Task: estimate the DFT (PBEsol) result for the Ga recoil in GaAs under −1% strain.
Answer: Frenkel-pair formation energy E_FP 4.34 eV

Task: estimate the DFT (PBEsol) result for Hg knocked out of GaP at −2.5% strain.
Answer: Frenkel-pair formation energy E_FP 4.81 eV and ΔV_rel of the defect pair -7.93 Å3

Q: What does DFT (PBEsol) give for Al knocked out of GaAs at +1% strain?
A: The Frenkel-pair formation energy E_FP is 4.01 eV.

Q: What does DFT (PBEsol) give for the Cd recoil in AlAs under −2.5% strain?
A: The Frenkel-pair formation energy E_FP is 3.67 eV.